Simulation summary

Task: estimate the ωB97X-D3(BJ) result for the ligand redistribution Mo(C2H5)Cl3(g) + Zn(C2H5)2(g) → Mo(C2H5)2Cl2(g) + Zn(C2H5)Cl(g).
Answer: r(Mo–Cl) of the reacting bond in the first reactant 2.24 Å, Mayer bond order of the reacting Mo-Cl bond in the first reactant 1.08, q(Mo) (Hirshfeld, reactant 1) 0.61 e, Zn–C bond length (reacting bond, second reactant) 1.96 Å, second-reactant Mayer bond order for the Zn–C bond that undergoes reaction 0.97 and Hirshfeld charge on Zn in the second reactant 0.48 e

Q: What does ωB97X-D3(BJ) give for the gas-phase ligand exchange MoHCp(CO)3 + SiH2Cl2 → MoCpCl(CO)3 + SiH3Cl?
A: The length of the new molybdenum–chlorine bond in the first reaction product is 2.48 Å, the Mayer bond order (MBO) of the newly formed Mo–Cl bond in the first product is 0.94, the charge on Mo in the first product from Hirshfeld population analysis is 0.35 e, the interatomic distance R(Si-H) of the newly created bond in the second product is 1.48 Å, the Si–H Mayer bond order in the second product (new bond) is 0.95 and the charge on the silicon centre in the second product by Hirshfeld partitioning is 0.34 e.